formula & case & theory & remark & result \\
\hline
TiH(N(CH3)2)2Cl adsorbed on Al-terminated γ-TiAl(110) & - & rev-vdW-DF2 & this method missed its lab check & reaction energy of formation from solid titanium and the gases CH$_4$, NH$_3$, HCl and H$_2$ -1.17 eV \\
Td-niobium iridium tetratelluride & r²SCAN geometry, a < b < c setting & HSE06 & without dispersion, so weakly bound layers or chains may lie too far apart; its Fermi surface is small, so slight doping could change this greatly; this method found a gap on its coarse mesh, which may be false & ρ₀λ product along a (constant mean free path approximation) 144 ×10⁻¹⁶ Ω m²; b-axis ρ₀λ figure of merit in the constant-mean-free-path approximation 2630 ×10⁻¹⁶ Ω m²; ρ₀λ product along c (constant mean free path approximation) 1350 ×10⁻¹⁶ Ω m²; resistivity-mean free path product ρλ in the constant-λ approximation (from the orientationally averaged conductivity) 371 ×10⁻¹⁶ Ω m² \\
α-cristobalite SiO$_2$(101) with 4.9 Q³ silanols/nm² & Si atom (in C4H12NO3Si; bonded to N and 2 C, and to O of the surface) of the adsorbed product of the step O-SiMe2(NMe2)* + O3 → O-SiMe(NMe2)(CH2-OOOH)* (earlier: SiMe2(NMe2)2 binds at O-H and loses NMe2 as HNMe2), coverage = 0.61/nm2 & HSE06 ΔSCF on r2SCAN+rVV10 geometries & not checked against measurements; the product may have lower forms & Si 2p3/2 BE shift vs. Si bonded to 2 N and 2 C in Me2Si(NMe2)2(g) 1.27 eV \\
hydroxylated α-Al2O3(0001), with 15.3 bridging OH per nm², after adsorbing 5.8 HCl per nm² & 1.37 nm² cell & r2SCAN+rVV10 & - & ⟨q$_{Bader}$⟩, added H, CN_Cl = 1 0.38 e; mean bonded H-Cl interatomic distance, added H attached to 1 Cl 1.332 Å \\